Formula & Space group & System & Theory & Remark & Surface energy per unit area [J m⁻²] & experiment \\
\hline
CdZn3O4 & P3m1 & (11-20) surface, 6.6 Å film & MACE-MPA-0 (machine-learned potential) & - & 0.72 & - \\
orthorhombic LaAu(010) & Cmcm & 22.7 Å slab & PET-OMAD-S (machine-learned potential) & - & 0.61 & - \\
orthorhombic ordered Sn$_{0.5}$Si$_{0.5}$O$_{2}$(100) & Pmn2$_{1}$ & 5.9 Å slab & DFT-PBEsol & - & 0.96 & - \\
D019 NbCo$_{3}$(0001) & - & 4.1 Å slab & rSCAN & doubtful: it includes the strain energy of another functional's geometry & 2.81 & - \\
rhombohedral PbGeCSi(11-20) & R3m & 5.7 Å slab & DFT-PBEsol & - & 1.08 & - \\
rhombohedral InGaZnO$_{4}$(11-20) & R3m & 8.3 Å slab & revPBE+D3(BJ) & doubtful: it includes the strain energy of another functional's geometry & 1.38 & - \\
B2 RuAl & Pm-3m & (110) surface, 8.5 Å film & DFT-PBE & - & 2.22 & - \\
rock-salt HfC(001) & Fm-3m & 11.6 Å slab & DFT-PBE & - & 1.73 & HfC (phase not stated): mean surface energy = 2.13 J/m² (1723 K, multiphase equilibrium) \\
monoclinic Hg$_{3}$S$_{2}$Se(010) & Cm & 6.3 Å slab & PBE+D3 & - & 0.36 & - \\
tetragonal MoGeSi(110) & I4mm & 11.5 Å slab & DFT-PBE & doubtful: it includes the strain energy of another functional's geometry & 1.90 & - \\
SrSi2 & P4132 & (001) surface, 6.5 Å film & DFT-PBEsol & - & 0.94 & - \\
WMo6 & C2/m & (110) surface, 4.3 Å film & DFT-PBEsol & - & 3.26 & - \\
alpha-Fe(001) & - & 8.5 Å slab & EAM (force field) & - & 1.79 & Fe (Im-3m): mean surface energy = 2.1 J/m² (generally measured just below the melting point) \\
rhombohedral Bi(11-20) & - & 4.6 Å slab & DFT-PBE & - & 0.23 & Bi (phase not stated): mean surface energy = 0.5 J/m² (513 K) \\
hexagonal Laves phase TaCr$_{2}$(10-10) & - & 4.2 Å slab & DFT-PBEsol & doubtful & 3.61 & - \\
monoclinic CoAl$_{6}$(001) & C2/m & 6.3 Å slab & MEAM (force field) & - & 0.99 & - \\
LaTaO4 & P2/c & (010) surface, 17.0 Å film & MACE-MPA-0 (machine-learned potential) & - & 0.58 & - \\
tetragonal LuRu$_{2}$Si$_{2}$(100) & I4/mmm & 4.2 Å slab & DFT-PBE & - & 2.15 & - \\
wurtzite GaN & P63mc & (10-10) surface, 5.5 Å film & DFT-PBE & doubtful: it includes the strain energy of another functional's geometry & 1.49 & - \\
cubic MnCo$_{3}$(111) & Pm-3m & 5.9 Å slab & MEAM (force field) & - & 1.76 & - \\
CdZn4Se5 & I-4m2 & (100) surface, 8.1 Å film & DFT-PBE & doubtful: it includes the strain energy of another functional's geometry & 0.33 & - \\
trigonal Ga$_{2}$AlP$_{3}$(11-20) & P3m1 & 5.8 Å slab & MACE-MPA-0 (machine-learned potential) & - & 0.77 & - \\
rhombohedral CdGePAs(11-20) & R3m & 8.1 Å slab & DFT-r2SCAN & - & 0.28 & - \\
rhombohedral KYS$_{2}$(11-20) & R-3m & 4.1 Å slab & DFT-PBE & - & 0.48 & - \\
rhombohedral TiNiSi$_{4}$(11-20) & R-3m & 3.6 Å slab & DFT-PBEsol & - & 1.65 & - \\
pyrite-type NiAs$_{2}$(001) & - & 5.8 Å slab & DFT-r2SCAN & doubtful: it includes the strain energy of another functional's geometry & 0.70 & - \\
trigonal CaMgTe$_{2}$(11-20) & P3m1 & 4.7 Å slab & PET-OMAD-S (machine-learned potential) & - & 0.15 & - \\
rhombohedral PbSnTe$_{2}$(11-20) & R-3m & 8.9 Å slab & SCAN & doubtful: it includes the strain energy of another functional's geometry & 0.25 & - \\
rhombohedral ordered Mg$_{0.5}$Zn$_{0.5}$O(11-20) & R-3m & 4.6 Å slab & SevenNet-0 (machine-learned potential) & - & 1.93 & - \\
monoclinic FeNiB$_{2}$(010) & P2$_{1}$/m & 9.0 Å slab & DFT-PBE & doubtful: it includes the strain energy of another functional's geometry & 3.07 & - \\
hexagonal FeGe(10-10) & - & 15.8 Å slab & PET-OMat-S (machine-learned potential) & - & 1.25 & - \\
monoclinic Ni$_{3}$Sn$_{2}$Sb$_{2}$(110) & C2/m & 7.7 Å slab & MACE-MPA-0 (machine-learned potential) & - & 0.79 & - \\